1. initially bare W(110), then modified (added F: 4.7 per nm²), recoil ejection of F from the surface, kick along the outward normal to the F atom, which has 2 F-W bonds to the surface and is outermost, 0.85 nm² cell at 0 K: PBEsol on r2SCAN geometries (remark: the same calculation in r2SCAN missed its lab check on differences between elements' cohesive energies) energy cost of removing a neutral fluorine atom with all atomic positions fixed 5.72 eV
2. (111) face of silicon with F at a coverage of 7.8 nm⁻² substituting for Cl in an original termination of one Cl per outermost atom, recoil ejection of SiF from the surface, SiF group with 3 Si–Si bonds to the solid and its Si at 1.61 Å below the outermost atom, launched as a whole along the outward normal, 1.15 nm² surface cell, T = 0 K: r2SCAN+rVV10 on r2SCAN geometries (remark: the same calculation in r2SCAN missed its lab check on differences between elements' cohesive energies) energy to remove a neutral SiF fragment to infinity without any relaxation 6.26 eV
3. initially bare TiN(100), then modified (added F: 8.4 per nm²), recoil ejection of F from the surface, kick along the outward normal to the F atom, which has 1 F-Ti bond to the surface and is outermost, 0.71 nm² cell at 0 K: r2SCAN (remark: not checked against measurements) energy cost of removing a neutral fluorine atom with all atomic positions fixed 5.78 eV
4. rearranged form of amorphous Si3N4 with F and NH, recoil ejection of H from the surface, kick along the outward normal to the H atom, which has 1 H-N bond to the surface and is outermost, 1.16 nm² cell at 0 K: HSE06 on r2SCAN geometries (remark: not checked against measurements; a learned potential made the glass) energy cost of removing a neutral hydrogen atom with all atomic positions fixed 5.16 eV
5. uncovered (-111) face of HfO2 in the monoclinic phase, recoil ejection of O from the surface, kick 25° from the outward normal at a random open azimuth to the O atom, which has 2 O-Hf bonds to the surface and is outermost, 1.31 nm² cell at 0 K: r2SCAN+rVV10 on r2SCAN geometries (remark: not checked against measurements) energy cost of removing a neutral oxygen atom with all atomic positions fixed 9.91 eV
6. bare α-Al2O3(0001), recoil ejection of O from the surface, O recoil perpendicular to and away from the surface, site 0.14 Å below the outermost atom, 3 O–Al surface bonds, cell area 1.37 nm², 0 K: HSE06 on r2SCAN geometries (remark: not checked against measurements) energy cost of removing a neutral oxygen atom with all atomic positions fixed 8.97 eV
7. α-cristobalite SiO2(101) with 4.9 Si-CH3 per nm², recoil ejection of CH3 from the surface, COM kick to CH3 along the outward normal, 1 C-Si bond to slab, group's C at depth 0.70 Å from topmost atom, A_cell = 1.63 nm², T = 0 K: HSE06 on r2SCAN geometries (remark: not checked against measurements) energy to remove a neutral CH3 fragment to infinity without any relaxation 4.59 eV
8. clean Cu(110) surface after addition of 2.8 Cl/nm², recoil ejection of Cl from the surface, outward normal impulse on an outermost chlorine atom bound to the surface via 2 copper neighbors, 0.72 nm² simulation cell at 0 K: RPBE on r2SCAN geometries (remark: the same calculation in r2SCAN missed its lab check on differences between elements' cohesive energies) energy cost of removing a neutral chlorine atom with all atomic positions fixed 3.18 eV
9. clean Al(110) surface, recoil ejection of Al from the surface, kick along the outward normal to the Al atom, which has 7 Al-Al bonds to the surface and is outermost, 0.90 nm² cell at 0 K: r2SCAN+rVV10 on r2SCAN geometries (remark: the same calculation in r2SCAN missed its lab check on differences between elements' cohesive energies) energy cost of removing a neutral aluminum atom with all atomic positions fixed 4.00 eV
10. bare WC(0001), ending in W, recoil ejection of C from the surface, kick along the outward normal to the C atom, which has 6 C-W bonds to the surface and lies 1.35 Å below the highest atom, 0.88 nm² cell at 0 K: r2SCAN (remark: not checked against measurements; r2SCAN probably overstates the slab's magnetism) energy cost of removing a neutral carbon atom with all atomic positions fixed 10.48 eV
11. bare HfN(100), recoil ejection of N from the surface, kick along the outward normal to the N atom, which has 5 N-Hf bonds to the surface and is outermost, 0.82 nm² cell at 0 K: RPBE on r2SCAN geometries (remark: not checked against measurements) energy cost of removing a neutral nitrogen atom with all atomic positions fixed 8.09 eV
12. slab of Si0.5Ge0.5(100)-(2×1) with one Cl at each end of every surface dimer, recoil ejection of SiCl from the surface, kick along the outward normal to the group SiCl as a whole, which has 1 Si-Si and 2 Si-Ge bonds to the surface and whose Si lies 2.05 Å below the highest atom, 1.22 nm² cell at 0 K: r2SCAN (remark: not checked against measurements) energy to remove a neutral SiCl fragment to infinity without any relaxation 5.78 eV